{"formula": "orthorhombic CsO3Cl", "sg": "Pmn21, no. 31", "case": "(100) in-plane biaxial strain of +4.5%, no out-of-plane cell relaxation", "xc": "DFT-LDA", "energy relative to the unstrained cell [meV/atom]": 12.71, "mean in-plane stress, positive in tension [GPa]": 2.333}
{"formula": "ZrSe3 (zirconium triselenide)", "case": "two-dimensional crystal, both in-plane lattice constants changed by +1.6%", "xc": "optB86b-vdW", "energy relative to the unstrained cell [meV/atom]": 4.360, "mean in-plane stress, positive in tension [N/m]": 1.714}
{"formula": "rhombohedral ScGeSbTe4", "sg": "R3m, no. 160", "case": "-2% (0001) biaxial strain", "xc": "r2SCAN+rVV10", "energy relative to the unstrained cell [meV/atom]": 6.156, "mean in-plane stress, positive in tension [GPa]": -1.665}
{"formula": "monoclinic Li2CoRhO4", "sg": "C2/m, no. 12", "case": "-0.5% (100) biaxial strain", "xc": "PET-OMat-S (machine-learned potential)", "energy relative to the unstrained cell [meV/atom]": 0.482, "mean in-plane stress, positive in tension [GPa]": -1.690}
{"formula": "La2Ru3Fe3Si4", "sg": "P2/m", "case": "-1.5% uniaxial strain along [010], other dimensions held", "xc": "DFT (PBEsol)", "remark": "doubtful", "energy relative to the unstrained cell [meV/atom]": 3.193}
{"formula": "skutterudite cobalt triantimonide", "case": "uniaxial [111] strain of +1.5%", "xc": "DFT (PBE)", "energy relative to the unstrained cell [meV/atom]": 2.019, "uniaxial stress, positive in tension [GPa]": 1.854}
{"formula": "α-quartz SiO2", "sg": "P3221", "case": "+1% uniaxial strain along [0001]", "xc": "AM05", "energy relative to the unstrained cell [meV/atom]": 0.410, "uniaxial stress, positive in tension [GPa]": 1.073}
{"formula": "AuCuSn2", "sg": "P-3m1", "case": "-0.8% biaxial strain in the (10-10) plane", "xc": "PET-MAD-S 1.6 (machine-learned potential)", "energy relative to the unstrained cell [meV/atom]": 0.926, "mean in-plane stress, positive in tension [GPa]": -0.903}
{"formula": "half-Heusler yttrium platinum bismuthide", "case": "uniaxial [001] strain of -0.8%", "xc": "DFT-LDA", "energy relative to the unstrained cell [meV/atom]": 0.580, "uniaxial stress, positive in tension [GPa]": -0.997}
{"formula": "trigonal Ge5Si7", "sg": "P3m1, no. 156", "case": "-1.5% (10-10) biaxial strain", "xc": "PET-OMat-S (machine-learned potential)", "energy relative to the unstrained cell [meV/atom]": 5.356, "mean in-plane stress, positive in tension [GPa]": -2.662}
{"formula": "fcc lanthanum trihydride", "case": "uniaxial [110] strain of -1%", "xc": "revPBE", "energy relative to the unstrained cell [meV/atom]": 0.166, "uniaxial stress, positive in tension [GPa]": -0.516}
{"formula": "monoclinic NbMoCu3Al3", "sg": "Pm, no. 6", "case": "[100]–[010] shear strain: +4.5%", "xc": "PET-MAD-S 1.6 (machine-learned potential)", "energy relative to the unstrained cell [meV/atom]": 10.60, "shear stress [GPa]": 5.380}
{"formula": "rhombohedral Hf4Zr3N7", "sg": "R-3m, no. 166", "case": "[0001]–[1-100] shear strain: +1.5%", "xc": "PET-OMAD-S (machine-learned potential)", "energy relative to the unstrained cell [meV/atom]": 1.542, "shear stress [GPa]": 2.855}
{"formula": "hexagonal HfVN2", "sg": "P-6m2, no. 187", "case": "(0001) in-plane biaxial strain of +2.4%, no out-of-plane cell relaxation", "xc": "PET-OMat-S (machine-learned potential)", "energy relative to the unstrained cell [meV/atom]": 20.45, "mean in-plane stress, positive in tension [GPa]": 13.16}
{"formula": "GaAl7P8", "sg": "Pm", "case": "+2% uniaxial strain along [010]", "xc": "PET-MAD-S 1.6 (machine-learned potential)", "energy relative to the unstrained cell [meV/atom]": 3.299, "uniaxial stress, positive in tension [GPa]": 2.520}
{"formula": "orthorhombic Sn4GeSi3", "sg": "Pmm2, no. 25", "case": "-1.2% (010) biaxial strain", "xc": "rSCAN", "energy relative to the unstrained cell [meV/atom]": 3.337, "mean in-plane stress, positive in tension [GPa]": -1.634}